| Crystal | Space group | Case | Functional | Remark | Result | experiment |
|---|---|---|---|---|---|---|
| triclinic gold oxychloride | P-1, no. 2 | - | r²SCAN+D3(BJ) | - | calculated smallest direct gap 0.672 eV | - |
| trigonal PbClI | P3m1, no. 156 | - | r²SCANh | - | calculated smallest direct gap 3.560 eV | - |
| tetragonal strontium chromate | I4_1/amd, no. 141 | - | mBEEF | - | calculated smallest direct gap 2.586 eV | - |
| ZnHOF | R3m | started as R3m | PBEsol | without LO-TO splitting | highest zone-center phonon 3152 cm⁻¹ | - |
| Pb6HfO8 | Fm-3m | - | PBEsol | without LO-TO splitting | highest zone-center phonon 545 cm⁻¹ | - |
| trigonal SnRu3Ti2 | P-3m1, no. 164 | - | r2SCAN | - | formation energy -0.72 eV per atom | - |
| Li2Ba2PAs | P-6m2 | - | MACE-MPA-0 (machine-learned potential) | without LO-TO splitting | highest zone-center phonon 304 cm⁻¹ | - |
| tetragonal PbAuTeF | P4/nmm, no. 129 | at 6 GPa | PBEsol | - | calculated band gap 0.28 eV | - |
| Hf4CN | Cmmm | - | rev-vdW-DF2 | - | density of states within about 0.2 eV of the Fermi level 0.487 states/eV per atom | - |
| LuMoN3 | Cmcm | on the lattice of BiMoN3 | PBEsol | without LO-TO splitting | highest zone-center phonon 867 cm⁻¹ | - |
| tetragonal Al2CTe | P-4m2, no. 115 | - | r2SCAN | - | density of states within about 0.4 eV of the Fermi level 0.166 states/eV per atom; highest zone-centre vibration of the computed cell 630.6 cm⁻¹ | - |
| tetragonal IrAsO4 | I4_1md, no. 109 | - | r²SCAN+rVV10 | doubtful: it includes the strain energy of another functional's geometry | formation energy -1.09 eV per atom | - |
| rhombohedral In2C3N6 | R-3c, no. 167 | - | CAM-B3LYP | - | calculated band gap 6.25 eV | - |
| NaCaLaBr6 | P3 | - | HSE06 | without LO-TO splitting | highest zone-center phonon 146 cm⁻¹ | - |
| rhombohedral ZnK2Cs2P2 | R-3m, no. 166 | (11-20) in-plane biaxial strain of +1.5% | PBEsol | doubtful | mean electronic relative permittivity 5.046; long-wavelength refractive index (mean over directions) 2.246 | - |
| wurtzite zinc(II) selenide | - | at 4 GPa | PBEsol | - | calculated band gap 1.50 eV | ZnSe (wurtzite, P63mc) at ambient pressure: band gap = 2.8 eV (300 K, direct) |
| tetragonal ordered HfIn0.5Al0.5 | I-4m2, no. 119 | - | PBEsol | - | resistivity times mean free path, ρλ (mean over directions) 29.73 10⁻¹⁶ Ω m²; resistivity times mean free path, ρλ (in the basal plane) 38.70 10⁻¹⁶ Ω m²; resistivity times mean free path, ρλ (along c) 20.32 10⁻¹⁶ Ω m²; Poisson's ratio (Hill average) 0.311 | - |
| trigonal Na3F2Cl | P-3m1, no. 164 | - | HSE06 | - | density 2.527 g/cm³; mean distance to the nearest neighbour 2.456 Å; lattice constant a 3.532 Å; lattice constant c 8.660 Å; mean distance from the Na site to its 6 nearest neighbours 2.505 Å | - |
| trigonal Zr3HfSTe7 | P3m1, no. 156 | - | rVV10 | - | elastic constant C33 38.02 GPa; elastic constant C44 12.82 GPa; Poisson's ratio (Hill average) 0.242 | - |
| rhombohedral MoTa2N3 | R32, no. 155 | - | LDA | - | volume 10.2 Å³ per atom | - |
| tetragonal PdLa2Mg2 | I4/mmm, no. 139 | in the unit cell of Mg2Sc2Pd | HSE06 | doubtful | density of states within about 0.2 eV of the Fermi level 0.715 states/eV per atom | - |
| Ca4InGa5Si2 | Imm2 | - | HSE12s | - | calculated band gap 0.00 eV | - |
| YTi2N3 | I4/mmm | - | PET-MAD-S 1.6 (machine-learned potential) | - | formation energy -1.80 eV per atom | - |
| cubic GaCuNiRu | F-43m, no. 216 | - | PBEsol+DMFT | - | calculated band gap 0.00 eV | - |